Calculated properties

Zr3Al2O (space group P4132) was studied in SevenNet-0 (machine-learned potential) (remark: without LO-TO splitting), where its highest Γ-point phonon frequency equals 331 1/cm.
S substituting for Te in SbTeI (space group C2/m) (1 in 12) was studied in optPBE-vdW (remark: doubtful: it includes the strain energy of another functional's geometry), where its substitution energy E_sub equals -0.34 eV.
Within TM, Ag-site Pt (Pt_Ag) in Au2AgSn (space group P4/mmm) (on 1 of 8 sublattice sites) (remark: doubtful: it includes the strain energy of another functional's geometry) is found to have a substitution energy E_sub of -0.13 eV.
Ir2AuSi2 (space group I4/mmm) was studied in HISS, where its density of electronic states g(E) within roughly 0.4 eV on either side of the Fermi level equals 0.135 states/eV per atom.
Within PBEsol, the (110) face of Au5Cu (space group P4/mmm) (d_slab = 6.1 Å) (remark: doubtful) is found to have a density of electronic states g(E) within roughly 0.2 eV on either side of the Fermi level of 0.369 states/eV per atom.
Al-site Si (Si_Al) in Y3AlN (space group Pm-3m) (on 1 of 8 sublattice sites) was studied in PBEsol, where its substitution energy E_sub equals -0.25 eV.
A neutral vacant La site (Va_La) (14-fold site) in La9Co2Sn3 (space group P-3m1) (28 atoms per supercell, pure elements as reference) was studied in r2SCAN, where its E_f equals 1.98 eV.
Hf substituting for Al in AlN (space group F-43m) (3.7% Hf) was studied in TPSSh, where its calculated width of the largest electronic gap close to E_F equals 3.702 eV and its calculated gap between the highest occupied and lowest unoccupied levels equals 0.000 eV. When undoped AlN (zinc blende, F-43m) is measured, the band gap is 5.34 eV (indirect).
The (110) face of AgCl (space group P42/mnm) (d_slab = 12.5 Å) was studied in OFR2 (remark: doubtful: the cells may differ in a second way, such as a distortion that only some of them made, so their differences needn't come from the stated change), where its calculated E_g equals 1.55 eV. Experimentally, bulk AgCl (Fm-3m) has a band gap of 3.29 eV (indirect).
Sn-site Al (Al_Sn) in Y4SnBi2 (space group I-42d) (on 1 of 4 sublattice sites) was studied in r2SCAN, where its density of electronic states g(E) within roughly 0.4 eV on either side of the Fermi level equals 0.830 states/eV per atom.
Sn-site Ga (Ga_Sn) (4-fold site) in La2Cu4AlSn3 (space group C222) (on 1 of 9 sublattice sites) was studied in MACE-MPA-0 (machine-learned potential), where its substitution energy E_sub equals -0.01 eV.
Within PBEsol, Cs2Rb2AgAuP2 (space group C2) is found to have an atomic volume of 31.8 A^3/atom.
The (11-20) face of K5AuP2 (space group R-3m) (d_slab = 5.6 Å) was studied in HISS+SOC, where its electron affinity χ equals 1.41 eV.
La4Ni4Fe3RuAl8 (space group I-42m) was studied in SevenNet-l3i5 (machine-learned potential), where its Hill-averaged shear modulus G_H equals 19.55 GPa, its Hill-averaged Young's modulus equals 54.95 GPa, its highest Gamma-point phonon wavenumber of the calculated cell equals 349.4 1/cm, its Poisson's ratio (Hill) equals 0.406, its polycrystalline P-wave velocity equals 4.520 km/s and its polycrystalline transverse sound velocity equals 1.802 km/s.
Within PBEsol, the (100) face of HfTaN (space group P4/nmm) (d_slab = 6.5 Å) is found to have a work function of 3.46 eV.
Pb-site In (In_Pb) in PbNbO3 (space group Pm-3m) (with 14.3% indium) was studied in PBEsol+DMFT, where its largest persistent d-electron local moment in the paramagnet equals 0.173 Bohr magnetons and its maximum equal-time d-shell moment equals 1.477 Bohr magnetons.